First-principles data

monoclinic Ag2 Ga1 Sb1 Te4 in No. 5 | DFT-PBEsol (remark: doubtful: it relaxed to a cell whose proportions differ from the given one's by over 8%) | hole mass (harmonic mean over directions) 0.447 m_e
rhombohedral Ba1 Cl3 Rb1 in No. 148, at the lattice parameters of RbPbCl₃ | DFT (r2SCAN) (remark: doubtful) | hole mass (harmonic mean over directions) 3.898 m_e